compound	symmetry	theory	E_f [eV/atom]
Sr8Al12O24TeSe	P-43m	hybrid DFT (HSE06)	-3.09